Simulation summary

| compound | space group | case | method | remark | result |
|---|---|---|---|---|---|
| vacancy-compensated Ni-doped Pca2₁ ZrO2, Ni on 6.25% of cation sites and vacancies on 3.12% of O sites | - | stress-free, one quasi-random Zr30Ni2O62 cell | DFT-HSE06 | not checked against measurements | calculated band gap (counting any defect levels) 4.5 eV |
| the gas-phase ion-pair formation e⁻ + HfCp2(NH2)2 → HfCp(NH2)2⁺ + Cp⁻ + e⁻ | - | - | B2GP-PLYP-D3(BJ)//ωB97X-D3(BJ) | not checked against measurements | thermochemical reaction threshold ΔE(0 K) 7.81 eV |
| rutile tin dioxide | P42/mnm | Ga_Sn–V_O pair, in its lowest form at each charge | DD-r2SCAN | not checked against measurements | relaxation volume (charge state +1, electron reservoir at the VBM) -3.6 Å^3; defect relaxation volume in charge state +1 at EF = E_CBM 5.0 Å^3; linear strain dependence of the formation energy under in-plane biaxial tension on (001), defect charge +1, Fermi level pinned at the valence band edge 86 meV/%; strain sensitivity of the charged-state formation energy at the VBM, q = +1, uniaxial tensile stress along [100], signed per unit tensile strain 17 meV/% |
| a-InGaZnO4 (low density, 4.75 g/cc) | - | Zn atom (bonded to 4 O; 3.55 Å from the defect) at interstitial H (charge +1; as a hydroxyl; nearest metals Zn at 2.4 Å, In at 2.5 Å, Zn at 2.8 Å, Zn at 2.9 Å and Ga at 3.2 Å) | HSE06 on r2SCAN geometries | such values missed their lab check; a learned potential made the glass; includes a lasting rearrangement of the glass | ⁶⁷Zn quadrupole coupling C_Q (eQV_zz/h) 37.9 MHz |
| Hf in place of one Mo atom in the top plane of the Mo(110) surface | - | - | BEEF-vdW on rescaled rev-vdW-DF2 geometries | the same calculation in rev-vdW-DF2 missed its lab check on pure metals | E_f(Hf_Mo) with respect to solid Hf and Mo -1.02 eV; seg. energy (ref. like site at depth 4.4 Å, negative favors this site) -0.55 eV |
| bare C54-TiSi2(001) | - | surface Ti atom (bonded to 7 Si, and to Cl and 2 Si of the adsorbate; 0.1 Å above the adsorbate-free surface's top heavy atom) beside reacted Si2Cl6 (split into Cl2Si2 (on Si and Ti), 3 × Cl (on Ti) and Cl (on Si and Ti)), coverage 0.64 per nm² | PBEsol ΔSCF on r2SCAN+rVV10 geometries | its lab check passed, but had no case like this; the thin slab distorts; the surface is metastable, as it has a lower form; its calibration, in a metal, may not carry over; other products may be lower | Ti 2p3/2 core-electron binding energy (CEBE) from EF on a scale anchored to one measured line 453.97 eV |
| 4H-silicon carbide | - | interstitial Pt (Pt_i) diffusion, path: the lowest for long-range travel within one plane, charge +2 | DFT-r2SCAN | a rival form or path lies close; not checked against measurements | ΔP_min, lowest principal value of the transition-state elastic dipole tensor less the orientational average of the ground-state one (P > 0 for expansion) -12.6 eV; middle eigenvalue of ΔP = P_saddle − ⟨P_ground state⟩, with ⟨ ⟩ the average over orientations (positive for lattice expansion) 3.2 eV; highest principal value of the activation elastic dipole tensor (saddle point minus orientation-averaged ground state, positive for expansion) 8.5 eV |
| scandium trialuminide | - | B-steps, running along a close-packed direction with triangular microfacets, on the (111) surface, L12 structure, unreconstructed, one layer high | RPBE on rescaled PBEsol geometries | the same calculation in r2SCAN+rVV10 missed its lab check | ratio of step energies (this one's per length to that of the A step (close-packed, with a square microfacet)) 1.28 |
| aqueous Ge-Si scission with OH⁻ as the etching species (Ge(SiH3)2F-SiH3 cluster for SiGe) | - | 3 further explicit waters, etchant at 1 mol/L, associative path | r2SCAN-D4/SMD//B3LYP-D4 | this method missed its lab check | G_rel of the reactant complex (RC) at 25 °C, with the infinitely separated reactants set to zero 16.2 kJ mol⁻¹; relative Gibbs free energy of TS1 (Ge-O bond forming and 2 H transfers, 25 °C, separated reactants set to zero) 25.2 kJ mol⁻¹; Gibbs energy change from the separated reactants to the first intermediate (adduct) at 25 °C -12.0 kJ mol⁻¹; Gibbs free energy of TS2 (Ge–Si bond cleavage) relative to the separated reactants at 25 °C 108.6 kJ mol⁻¹; Gibbs energy of the 2nd intermediate with respect to the infinitely separated reactants at 25 °C (bond ruptured, new group attached to the centre) 81.4 kJ mol⁻¹; Gibbs energy ΔG of transition state 3 (hydrogen transfer step) with respect to infinitely separated reactants at 25 °C 76.6 kJ mol⁻¹ |
| alpha-quartz silica | - | V_Si–H_i pair, charge +1, C1 symmetry, atom: the defect's H, with 1 O as neighbours | DFT-r2SCAN | further local modes may be missing; may depend on the cell's size and k-points | H···O distance to the nearest acceptor that the O–H bond points toward 2.12 Å; R(O···O) to the nearest acceptor faced by the O–H group 2.78 Å; donor–hydrogen–acceptor angle for O–H and the nearest acceptor it faces (O) 124 deg |
| fault with a displacement of approximately [0.34 -0.32 0.29] that started as the 1/2[1 -1 1] antiphase boundary on the (1 2 1) plane of CsCl-type IrAl | - | - | DFT-PBEsol | not checked against measurements; it slid to another displacement vector as it relaxed | anti-phase boundary energy 1.045 J m-2 |
| an adlayer of RuCp on Ru(10-15) | - | 1.35 nm² cell | rev-vdW-DF2 | a forced packing, past saturation | work function at a coverage of 5.2 per nm² 4.04 eV; mean Bader partial charge summed over each adsorbate, at 5.2 adsorbates per square nanometer -0.10 e |
| aluminum nitride | P63mc | ordered substitutional alloy with B occupying 1/8 of the Al sites, wurtzite structure, neutral Al7BN8 cell of symmetry P3m1, in tension along [0001], other stresses relaxed | HSE06 on r2SCAN geometries | not checked against measurements; earlier instabilities weren't tested | ideal tensile strength (ITS) estimate at the critical strain from r2SCAN 30.0 GPa |
| gas-phase reaction AlCl2Br → AlClBr + Cl | - | - | PBE0-D3(BJ) | - | reactant Al-Cl distance to the leaving group 2.070 Å; total Wiberg-Mayer bond order to the leaving ligand 0.96; inverse compliance constant of the breaking bond 280 N/m; Bader charge of the leaving ligand in the reactant -0.80 e; electronic dissociation energy to frozen fragments 472 kJ mol⁻¹ |
| reaction of the HF2⁻ ion with Ge(SiH3)2(OH)-H (a cluster model of SiGe) in water that breaks the Ge-H bond | - | 3 further explicit waters, etchant at 1 mol/L, direct path with no adduct | LC-ωPBE-D3(BJ)/SMD//B3LYP-D4 | this method missed its lab check | G_rel of the reactant complex (RC) at 25 °C, with the infinitely separated reactants set to zero 22.7 kJ mol⁻¹; Gibbs free energy of activation for Ge–F bond formation, Ge–H bond cleavage and H transfer at 25 °C relative to the separated reactants 119.3 kJ mol⁻¹; ΔG of the product complex vs. separated reactants (25 °C) 6.3 kJ mol⁻¹ |
| amorphous ternary oxide containing indium and zinc in a mole ratio of 1 to 1 | - | Zn atom (bonded to 4 O; 3.04 Å from the defect) at interstitial H (charge -1; as a hydroxyl; nearest metals In at 2.3 Å, In at 2.7 Å, Zn at 2.8 Å, In at 2.8 Å and Zn at 3.0 Å) | DFT-r2SCAN | such values missed their lab check; a learned potential made the glass; it may ionize in a larger cell; metals trap two of the electrons, and in HSE06 such forms are almost never as stable as charge +1; includes a lasting rearrangement of the glass | ⁶⁷Zn quadrupole coupling C_Q (eQV_zz/h) 23.1 MHz; quadrupole asymmetry parameter η 0.89 |
| Al2O3 on InGaZnO4 (both amorphous) | - | mean line of the regular O atoms inside the amorphous Al2O3 in a stack | HSE06 ΔSCF | one small model of the interface; the band offset between the layers probably has the wrong sign | O 1s core-electron binding energy (CEBE) relative to Ev of amorphous InGaZnO4, after one-point calibration to experiment 528.22 eV |
| amorphous MoO3 with 4.1 OH per nm² (a model of molybdenum's native oxide), carrying the product of O-H* + MoO2Cl2 → O-MoO2Cl* + HCl | - | reaction MoO2Cl* + H2 → MoHOCl(OH)*, 1.46 nm² cell | optB88-vdW//r2SCAN+rVV10 | not checked against measurements; one patch of a glass that a learned potential made; the precursor's own reaction is doubtful | energy barrier with respect to the adsorbed state 1.57 eV; ETS − E(separated reactants) 1.50 eV; final-state energy with products adsorbed, relative to reactants at infinite separation 0.27 eV |
| a shorted capacitor of polar (Pca21) Hf0.5Zr0.5O2 (001) between Ti-ended TiN(111) electrodes | - | 8 cation planes thick, ordered alloy, rock-salt TiN strained to fit the film, abrupt single-domain model, polarization counted from cubic fluorite, with 1/2 F added for each outermost cation at its top interface | TASK on r2SCAN+rVV10 geometries | not checked against measurements; sensitive to spin | ΦBn(P↑) − ΦBn(P↓), averaged over both interfaces 0.39 eV |
| L12 LaPd3 | Pm-3m | r2SCAN structure | DFT-PBEsol | - | ρλ at constant λ 19.0 ×10⁻¹⁶ Ω m² |
| the gas-phase dissociative ionization e⁻ + ZrCp(OH) → ZrCp⁺ + OH + 2 e⁻ | - | - | r2SCAN-D4//ωB97X-D3(BJ) | not checked against measurements | thermochemical reaction threshold ΔE(0 K) 11.01 eV |
| monoclinic zirconia | P21/c | Cl_O center, charge 0, spin 1/2, on the O site with 3 Zr at a mean 2.09 Å, about C1 symmetry, nucleus: Cl with 3 Zr at 2.44 to 2.60 Å and 3 O at 2.64 to 2.71 Å, part of the defect, 2.44 Å from the atom with the most spin | r2SCAN on HSE06 geometries | - | eQV_zz/h for ³⁵Cl 9.72 MHz; Voronoi atomic spin population ρ 0.014 electrons |
| beta-Si3N4 (0001) surface, 6.0 NH2/nm² + 6.0 NH/nm² | - | reaction N-H* + Si(nPr)(OMe)3 → N-Si(nPr)(OMe)2* + MeOH (first ligand exchange), 1.50 nm² cell | RPBE//r2SCAN+rVV10 | r2SCAN+rVV10 missed its lab check on barriers; a higher saddle may lie on the way | activation energy with respect to the adsorbed reactant 1.79 eV; saddle-point energy relative to the separated reactants 2.06 eV; reverse reaction barrier relative to the adsorbed product state 1.23 eV; ΔE‡_overall, largest rise from any state to a subsequent one, desorption step included 2.06 eV |
| amorphous Al2O3 with 7.2 OH per nm² | - | Mo(CO)6 adsorbed on a full inhibitor layer of butanoic acid (bound by nPrCOOH + OH* → C4H7O2* + H2O; 4.5 per nm²), 1.11 nm² cell | transition-state theory on rev-vdW-DF2//r2SCAN+rVV10 | not checked against measurements; one patch of a glass that a learned potential made; the slab has a lower form; with estimated vibrations | log10[k_des,mol (s⁻¹)] at 150 °C 12.8 |